one Nb atom on a free-standing trigonal-prismatic (1H) WS2 monolayer missing one S atom from its upper face by r2SCAN+rVV10 (remark: this method missed its lab check) => binding energy at the most stable site, relative to the free atom (positive = bound) 5.26 eV, energy at the top of the pass-through barrier, relative to the atom far from the sheet -0.53 eV, lowest-energy-site energy with respect to bulk niobium 1.50 eV, E_TS for penetration vs. bulk Nb 6.24 eV, energy at the most stable site relative to an adatom on the pristine sheet -3.19 eV, relative energy of the pass-through transition state (zero: adatom on pristine sheet) 1.54 eV
Σ11 (77-1)/(-5-57)[1-10] asymmetric tilt grain boundary in rock-salt TiN by r2SCAN + Landauer transport (remark: this method missed its lab check on pure metals' clean boundaries; may not be converged) => area-normalized resistance 1.23 fΩ m², average electron reflection coefficient, incident from the (77-1) grain 60.6 %, average electron reflection coefficient, incident from the (-5-57) grain 62.0 %, Landauer conductance per unit area 0.4984 ×10¹⁵ S/m²
the gas-phase reaction cyclo[C(CH3)(SiH3)CHCHCHCH] → cyclo[CH(CH3)CHCHCHCH] + SiH2 by RPBE//PBE0-D3(BJ) (remark: not checked against measurements) => heat of reaction, ΔH, at 298 K 214.3 kJ mol⁻¹
amorphous indium gallium zinc oxide with an atomic ratio of In:Ga:Zn = 1:1:2, O atom (bonded to 4 Zn; 2.79 Å from the defect) at an O vacancy holding one H (charge -1; as H on metal; the missing O was bonded to 1 In, 1 Ga and 2 Zn; nearest metals In at 1.7 Å, In at 2.1 Å, Zn at 2.2 Å, Ga at 2.7 Å and Zn at 3.2 Å) by HSE06 on r2SCAN geometries (remark: such values missed their lab check; a learned potential made the glass; metals trap two of the electrons, and in HSE06 such forms are almost never as stable as charge +1; includes a lasting rearrangement of the glass) => ¹⁷O NMR quadrupolar coupling parameter C_Q -1.41 MHz
polar orthorhombic (Pca21) Hf0.5Zr0.5O2 with Si on 6.25% of the cation sites and uncompensated vacancies on 1.56% of the O sites, stress-free, one quasi-random Hf15Zr15Si2O63 cell, single domain, axis 1 the long one and 3 along the polarization as counted from fluorite by r2SCAN+rVV10 (remark: not checked against measurements) => stiffness coefficient C11 311 GPa, stiffness coefficient C22 387 GPa, stiffness coefficient C33 392 GPa, stiffness coefficient C23 137 GPa, stiffness coefficient C13 99 GPa, stiffness coefficient C12 127 GPa
3R-MoS2 (space group R3m), Cr on Mo's site by DD-RSH-CAM (remark: a charge may not be stable; this method missed its lab check) => lowest stable defect charge state -2 e
isolated neutral W–Hg diatomic system, lowest electronic state found, relative to the separate atoms by scalar-relativistic LDA (remark: not checked against measurements) => two-body interaction energy at 0.45 Å separation 7770.3 eV, two-body interaction energy at 0.5 Å separation 5430.3 eV, two-body interaction energy at 0.6 Å separation 2774.5 eV, two-body interaction energy at 0.7 Å separation 1533.3 eV, two-body interaction energy at 0.8 Å separation 885.2 eV, two-body interaction energy at 0.9 Å separation 528.2 eV
Co (space group P63/mmc), free-standing 0.2 nm thick (0001) film, 1 atomic layer, 300 K, current along [1-100] by r2SCAN on rescaled PBEsol geometries (remark: not checked against measurements) => G_ball/W 6.13 G₀/nm, G_ballistic/A 2.38 ×10¹⁵ S/m², ballistic conductance per unit area normalised by its bulk value 2.31, σ/σ_bulk (same constant τ) 2.42, majority-spin fraction of the ballistic conductance 27 %
amorphous HfO2 with 6.7 OH/nm², tetrakis(dimethylamido)titanium adsorbed, 1.19 nm² cell by rev-vdW-DF2//r2SCAN+rVV10 (remark: not checked against measurements; includes a rearrangement of the surface; one patch of a glass that a learned potential made) => energy change on adsorption of the intact molecule (negative if bound) -1.39 eV
the reaction 5/2 AlH3(N(CH3)3)(g) + 1/2 [RuF5]2(g) → Ru(s) + 5/2 AlHF2(g) + 5/2 N(CH3)3(g) + 5/2 H2(g) by ωB97M-V with measured sublimation enthalpies (remark: this method missed its lab check) => reaction enthalpy at 298 K -10.22 eV
isolated neutral K–Ta diatomic system, lowest electronic state found, the interaction energy over the bare nuclei's repulsion by scalar-relativistic r2SCAN (remark: not checked against measurements; lacks spin-orbit coupling, which matters here) => screening function at an interatomic distance of 1.6 Å 0.00100, screening function at an interatomic distance of 1.8 Å 0.000504, screening function at an interatomic distance of 2 Å 0.000255, screening function at an interatomic distance of 2.2 Å 0.000117, screening function at an interatomic distance of 2.4 Å 1.85e-05, screening function at an interatomic distance of 2.6 Å -4.87e-05
wurtzite AlN (space group P63mc), O on N's site next to a vacancy of N, in the lowest form on its migration path by DD-r2SCAN (remark: the pair may not be bound; a rival form or path lies close; not checked against measurements) => relaxation volume ΔV_rel of the +2 charge state, Fermi energy at the valence band edge -1.0 Å^3, ΔV_rel (q = +2, E_F = E_C) 13.1 Å^3